{"compound": "wurtzite ZnO", "space_group": "P63mc", "system": "Li on Zn's site next to N on O's site", "method": "PBE0", "remark": "the host may rearrange around Li_Zn–N_O(+4); the host may rearrange around Li_Zn–N_O(+2)", "(+4/+2) CTL above the VBM [eV]": 0.78}
{"compound": "beta-BaZn2As2", "space_group": "I4/mmm", "system": "(101) surface, ending in half a plane of Ba over Zn", "method": "r²SCAN", "surface formation energy [J m-2]": 0.61}
{"compound": "Hf3Ni4Sb4 (100) surface", "space_group": "I-42m", "system": "2 Ni termination above Hf3Sb4", "method": "r²SCAN", "surface formation energy [J m-2]": 1.66}
{"compound": "Cu3(TeO3)2Br2", "space_group": "C2/m", "method": "r2SCAN+rVV10", "area-normalized exfoliation energy [meV Å⁻²]": 17.0, "exfoliation energy E_exf [meV per atom]": 38, "single-layer ionization energy (IE) [eV]": 6.02}
{"compound": "C2TiV2 (001) surface", "space_group": "Immm", "system": "a half layer of Ti termination above C", "method": "r²SCAN", "azimuthally averaged tensile surface stress [N/m]": 0.8}
{"compound": "C4H14F2N2O10P2U2", "space_group": "P-1", "system": "(10-2) surface, ending in OF over 2 H", "method": "r2SCAN+rVV10", "shift of the outer F atoms toward the vacuum, relative to the slab midplane [angstrom]": -1.06, "shift of the outer O atoms toward the vacuum, relative to the slab midplane [angstrom]": -0.15}
{"compound": "Hf7O16Zr", "space_group": "P1", "system": "vacant O site, crystallographic site 1a located at 0.19, 0.55, 0.4", "method": "r2SCAN with HSE06 band edges", "remark": "further charges may be stable", "emission bandwidth at 300 K for hole capture by a center of charge +1 [eV]": 0.63}
{"compound": "CPdV2 (10-11) surface", "space_group": "R-3m", "system": "a half layer of Pd termination above V", "method": "r²SCAN", "work function [eV]": 4.01}
{"compound": "Sc5SeS5", "space_group": "C2/m", "system": "neutral Se vacancy, Se-rich", "method": "r²SCAN", "defect formation energy [eV]": 3.88}
{"compound": "BN", "space_group": "F-43m", "system": "complex formed by Si replacing B and interstitial H", "method": "HSE06", "metastable (+2/+1) CTL above the VBM [eV]": 3.01, "metastable (+2/+1) CTL below the CBM [eV]": 2.78, "metastable (+1/0) CTL above the VBM [eV]": 1.94, "metastable donor ionization energy (+1/0) [eV]": 3.85}
{"compound": "Ba5Pb4SbO15", "space_group": "C2/m", "method": "r²SCAN", "DOS at EF with SOC [per eV per atom]": 0.05}
{"compound": "Sc2O2S", "space_group": "P63/mmc", "system": "S vacancy, in the growth that favours it most", "method": "r2SCAN with HSE06 band edges", "remark": "further charges may be stable", "E_form at the VBM (q = +2) [eV]": -2.59, "E_form at the VBM (q = +1) [eV]": -0.92, "E_form at the VBM (q = 0) [eV]": 1.33}
{"compound": "orthorhombic CMo2 (010) surface", "system": "CMo2 termination above CMo2", "method": "r²SCAN", "azimuthally averaged tensile surface stress [N/m]": 0.1}
{"compound": "Ni5Sc6 (011) surface", "space_group": "Immm", "system": "Sc termination above Ni and Sc", "method": "r²SCAN", "shift of the outer Sc atoms toward the vacuum, relative to the slab midplane [angstrom]": -0.13}
{"compound": "BLa3O9W (10-10) surface", "space_group": "P63", "system": "2 O termination above O, from the bulk band edges", "method": "r²SCAN", "IP [eV]": 7.22}
{"compound": "Al8GdMn4 (100) surface", "space_group": "I4/mmm", "system": "GdAl4 termination above Al", "method": "r²SCAN", "work function [eV]": 4.19}